First-principles data

Rh7Mg4P6 (space group Im-3m) was studied in DFT-r2SCAN, where its magnetic moment equals 0.00 μB per atom.

Cs2Tl2V2O7 (space group P-3m1) was studied in DFT-r2SCAN, where its volume equals 20.4 Å³ per atom.